Computed values

We ran DFT (LDA) on Cs2NaTiF6(110) (space group Fm-3m, no. 225) (d_slab = 6.2 Å) and found that its work function is 2.0 eV.

When a thin (101)-oriented layer of Ta3WMn2 (thickness ≈ 12 Å, indexed as {310} in the underlying cubic cell) is calculated with DFT (r2SCAN) (remark: doubtful), the work function is 4.0 eV.

We ran TM on a neutral yttrium vacancy defect in K2YScTe4 (space group P2/m, no. 10) (32-site supercell) (remark: doubtful: the moment doesn't fit the electron count, so bands are partly filled on this k-mesh) and found that its net spin moment of the cell is 2 μB and its largest spin moment on one atom is 0.221 μB.

We ran rev-vdW-DF2 on an arsenic substitutional on aluminum in MoSi2-type Au2Al (1 out of 9) and found that its density of states within about 0.4 eV of the Fermi level is 0.263 states/eV per atom.

When Pd2Au8Ag (space group C2/m, no. 12) is calculated with r2SCAN+SOC (remark: doubtful: it includes the strain energy of another functional's geometry), the formation energy is -0.1 eV per atom.

We ran PET-OMat-S (machine-learned potential) on Hf2FePtSb2(110) (space group I-42d, no. 122) (d_slab = 10.9 Å) and found that its surface energy is 1.4 J/m².

We ran HISS on the (100) surface of Mg2HfGa5 (space group I4/mmm) (6.0 Å film) and found that its calculated band gap is 0.0 eV.

When a neutral silicon-on-germanium antisite in GeSi8C (space group Cm, no. 8) (60-atom supercell, elemental reference states) is calculated with DFT (r2SCAN), the formation energy is -0.1 eV.

We ran DFT (LDA) on ordered YAs0.2Sb0.8(100) (space group I4/mmm, no. 139) (d_slab = 8.6 Å) and found that its calculated band gap is 0.0 eV.

We ran SevenNet-0 (machine-learned potential) on BaSr2LaRuZnO8 (space group Amm2, no. 38) (remark: doubtful: the cell and its end members may not have kept one structure) and found that its energy of mixing from Sr3LaRuZnO8 and Ba3LaRuZnO8 in the Amm2 structure is 5.263 meV/atom.

We ran DFT (r2SCAN) on an aluminum substitutional on iron (site 2 of 4) in Fe13Ge3 (space group Pm-3m, no. 221) (1 out of 26) and found that its density of states within about 0.4 eV of the Fermi level is 0.715 states/eV per atom, its spin polarisation near the Fermi level is -49.21 %, its net spin moment of the cell is 61.86 μB and its largest spin moment on one atom is 2.859 μB.

We ran hybrid DFT (HSE06) on Rb3MnH5 (space group I4/mcm) (remark: not the ground state) and found that its calculated widest gap near the Fermi level is 3.626 eV, its calculated gap between filled and empty levels is 3.626 eV and its largest spin moment on one atom is 3.830 μB.

We ran MGGAC on the (10-11) surface of MgSnP (space group R-3m) (7.6 Å film) and found that its density of states within about 0.2 eV of the Fermi level is 0.354 states/eV per atom.

When the (100) surface of Ga4AlSb5 (space group I-4m2) (6.5 Å film) is calculated with DFT (LDA), the electron affinity is 4.8 eV.

We ran hybrid DFT (HSE06) on CaCuBi(10-10) (space group P-62m, no. 189) (d_slab = 6.2 Å) (remark: doubtful) and found that its calculated band gap is 0.3 eV.

We ran r2SCAN+SOC on a phosphorus substitutional on carbon (next to 3 Mo and 3 Zr) in Zr2TiMoC4 (space group R3m, no. 160) (1 out of 16) (remark: doubtful: the cell, or its vacuum, may be too small for this result) and found that its substitution energy is -0.4 eV.

We ran hybrid DFT (HSE06) on a magnesium substitutional on titanium (site 2 of 2) in Ti4InC2P (space group P-6m2, no. 187) (1 out of 16) and found that its substitution energy is 2.4 eV.

We ran GFN1-xTB (tight binding) on W2TiMoS8 (space group Pmm2, no. 25) (remark: doubtful: it relaxed to a cell whose proportions differ from the given one's by over 8%) and found that its density of states within about 0.4 eV of the Fermi level is 0.365 states/eV per atom.

When SrAgAuSnS4 (space group C2, no. 5) is calculated with DFT (r2SCAN), the hole mass (harmonic mean over directions) is 0.471 m_e, the shear modulus (Hill average) is 9.83 GPa, the Young's modulus (Hill average) is 26.83 GPa, the energy of mixing from SrAu2SnS4 and SrAg2SnS4 in the I222 structure is 3.621 meV/atom, the Poisson's ratio (Hill average) is 0.365 and the longitudinal speed of sound in a polycrystal is 2.952 km/s.

We ran MACE-MPA-0 (machine-learned potential) on a neutral zinc vacancy defect in Zr2Pd4ZnAl (space group P-3m1, no. 164) (72-atom supercell, elemental reference states) and found that its formation energy is 1.7 eV.

We ran DFT (LDA) on a sheet of Sn2SSe (space group Pmc21) (1 layer) and found that its electron affinity is 3.6 eV.

When a neutral Cu vacancy (next to 4 Cu, 4 Mo and 4 Pt) in Mo3Pt2Cu3 (space group P-4m2) (32-atom cell, from the pure elements) is calculated with r2SCAN-L (remark: doubtful: it includes the strain energy of another functional's geometry), the formation energy is 1.1 eV.

We ran HSE03 on In3AsS3 (space group Cm, no. 8) and found that its calculated smallest direct gap is 1.084 eV and its hole mass (harmonic mean over directions) is 0.605 m_e.

We ran hybrid DFT (HSE06) on a copper substitutional on rhodium in ScRh2CoC (space group P4/mmm, no. 123) (1 out of 12) and found that its density of states within about 0.4 eV of the Fermi level is 0.229 states/eV per atom.